First-principles data

According to r²SCAN, Sr₃In₁₁ [Immm] has a hyperbolic spectral bandwidth Δ(ħω) of 0.00 eV and an average imaginary part of the interband relative permittivity (800–2500 nm) of 46.
According to r²SCAN, Zr₄SnS₈ [R3̄m] has a hyperbolic spectral bandwidth Δ(ħω) of 0.73 eV and an average imaginary part of the interband relative permittivity (800–2500 nm) of 1.8.
According to r²SCAN, YCo₄Si [P6̄m2] has a hyperbolic spectral bandwidth Δ(ħω) of 0.00 eV and an average imaginary part of the interband relative permittivity (800–2500 nm) of 43.
According to r²SCAN, SrMg₁₁Au [C2/m] has a hyperbolic spectral bandwidth Δ(ħω) of 0.00 eV and an average imaginary part of the interband relative permittivity (800–2500 nm) of 55.
According to r²SCAN, Au₃Zn₂Sn₂ [C2/m] has a hyperbolic spectral bandwidth Δ(ħω) of 0.00 eV and an average imaginary part of the interband relative permittivity (800–2500 nm) of 50.
According to r²SCAN, SrPdSn₆ [Amm2] has a hyperbolic spectral bandwidth Δ(ħω) of 0.00 eV and an average imaginary part of the interband relative permittivity (800–2500 nm) of 62.
According to r²SCAN+rVV10, tin arsenide (SnAs) [I4mm] has a hyperbolic spectral bandwidth Δ(ħω) of 0.71 eV and an average imaginary part of the interband relative permittivity (800–2500 nm) of 1.7.
At the r²SCAN level, Ba₂MgAg₄Sn₃ [P4̄m2] shows a hyperbolic spectral bandwidth Δ(ħω) of 0.00 eV and an average imaginary part of the interband relative permittivity (800–2500 nm) of 29.
According to r²SCAN, HfAu₄ [I4/m] has a hyperbolic spectral bandwidth Δ(ħω) of 0.00 eV and an average imaginary part of the interband relative permittivity (800–2500 nm) of 26.
According to r²SCAN, Bi2InO6 [P321] has a hyperbolic spectral bandwidth Δ(ħω) of 0.17 eV and an average imaginary part of the interband relative permittivity (800–2500 nm) of 0.50.
According to r²SCAN, MgZr₂C [P6₃/mmc] has a hyperbolic spectral bandwidth Δ(ħω) of 0.00 eV and an average imaginary part of the interband relative permittivity (800–2500 nm) of 22.
According to r²SCAN, Ba₂Pd₅Si₄ [Cmce] has a hyperbolic spectral bandwidth Δ(ħω) of 0.00 eV and an average imaginary part of the interband relative permittivity (800–2500 nm) of 23.
According to r²SCAN, Rb₂Zn₃ScF₁₂ [R3̄m] has a hyperbolic spectral bandwidth Δ(ħω) of 0.58 eV and an average imaginary part of the interband relative permittivity (800–2500 nm) of 1.5.
At the r²SCAN level, Mg₃Pt₄Si₂ [C2/m] shows a hyperbolic spectral bandwidth Δ(ħω) of 0.00 eV and an average imaginary part of the interband relative permittivity (800–2500 nm) of 43.
According to r²SCAN, SrPt₃As [I4mm] has a hyperbolic spectral bandwidth Δ(ħω) of 0.00 eV and an average imaginary part of the interband relative permittivity (800–2500 nm) of 33.
At the r²SCAN level, Ag2ZnAl [Imm2] shows a hyperbolic spectral bandwidth Δ(ħω) of 0.00 eV and an average imaginary part of the interband relative permittivity (800–2500 nm) of 22.